- O6ThTiZr [Cm]: LDA (remark: doubtful: it includes the strain energy of another functional's geometry) E_form -3.8 eV atom⁻¹
- Sc3Zr3MnBiSb [P-6]: PBEsol (remark: doubtful: it relaxed to a cell whose proportions differ from the given one's by over 8%) E_form -0.5 eV atom⁻¹
- Ag6Au5Zn [Immm]: r2SCAN E_form -0.1 eV atom⁻¹
- ordered Cd0.6Hg0.4Se0.6S0.4 [Cm]: PET-MAD-S 1.6 (machine-learned potential) E_form -0.6 eV atom⁻¹
- monoclinic LaO4Ta: LDA (remark: doubtful: it includes the strain energy of another functional's geometry) E_form -3.6 eV atom⁻¹
- HfMg3MnN6Ti [C2]: SevenNet-l3i5 (machine-learned potential) E_form -1.1 eV atom⁻¹
- Ni3P [Cmcm]: LDA (remark: doubtful: it includes the strain energy of another functional's geometry) E_form -0.5 eV atom⁻¹; vs measured: Ni3P (I-4): formation enthalpy -200.2 kJ/mol (298 K, relative to white phosphorus)
- CrCuAl [P4/nmm]: PBEsol E_form -0.2 eV atom⁻¹
- AgBiBr2Cs2I4 [I4/mmm]: PET-MAD-S 1.6 (machine-learned potential) E_form -1.2 eV atom⁻¹
- V3Ru4Zn [R-3m]: WC (remark: doubtful: it includes the strain energy of another functional's geometry) E_form -0.3 eV atom⁻¹
- Sc4Pd2AgIn [R-3m]: rev-vdW-DF2 (remark: doubtful: it includes the strain energy of another functional's geometry) E_form -0.6 eV atom⁻¹
- Ge2Sc2Se5 [Cm]: r2SCAN E_form -1.1 eV atom⁻¹
- As5Ga4In3P2 [Cm]: PBEsol E_form -0.3 eV atom⁻¹
- Hf2Nb2TaTi3C8 [P1]: r²SCAN+SOC (remark: doubtful: it includes the strain energy of another functional's geometry) E_form -1.0 eV atom⁻¹
- ordered In0.4Ga0.4Al0.2Sb [I-4m2]: PET-OMat-S+D3(BJ) (machine-learned potential) E_form 0.0 eV atom⁻¹
- alpha-PbO2-type O2Sn [Pbcn]: PBEsol E_form -1.8 eV atom⁻¹; vs measured: O2Sn (P42/mnm): formation enthalpy -138.2 kcal/mol
- C4Hf8N [R-3m]: r2SCAN E_form -1.1 eV atom⁻¹
- Ir4AlIn2Sn3 [P2/m]: PBEsol E_form -0.3 eV atom⁻¹
- Rh3Co3Ru2 [P2/m]: BEEF-vdW (remark: doubtful: it includes the strain energy of another functional's geometry) E_form 0.1 eV atom⁻¹
- A15 PtV3: SCAN+rVV10 (remark: doubtful: it includes the strain energy of another functional's geometry) E_form -0.7 eV atom⁻¹
- AsSbTe3 [C2/m]: optB86b-vdW (remark: doubtful: it includes the strain energy of another functional's geometry) E_form 0.0 eV atom⁻¹
- La2RhSe [R-3m]: AM05 (remark: doubtful: it includes the strain energy of another functional's geometry) E_form -1.2 eV atom⁻¹
- BrClTh [P21/m]: rVV10 E_form -1.9 eV atom⁻¹
- Au3Ca4CdZn8 [Cm]: MACE-MPA-0 (machine-learned potential) E_form -0.4 eV atom⁻¹
- CoCu3Rh2Si6Zr3 [F222]: r2SCAN E_form -0.7 eV atom⁻¹
- Y3Au2Zn3 [Cmcm]: r2SCAN E_form -0.6 eV atom⁻¹
- HfZr4Zn [P4/mmm]: HSE06 (remark: doubtful: it includes the strain energy of another functional's geometry) E_form 0.0 eV atom⁻¹
- AgAl2MgPd [P-1]: AM05 (remark: doubtful: it includes the strain energy of another functional's geometry) E_form -0.4 eV atom⁻¹
- PbSnSTe [Cm]: PET-OMat-S (machine-learned potential) E_form -0.4 eV atom⁻¹
- ordered Ga0.75Al0.25N [Cm]: PET-OMat-S (machine-learned potential) E_form -0.8 eV atom⁻¹
- Fr2NaAsBr6 [Fm-3m]: GAM (remark: doubtful: it includes the strain energy of another functional's geometry) E_form -1.2 eV atom⁻¹
- Al2Ta3W3 [R32]: PBEsol E_form -0.1 eV atom⁻¹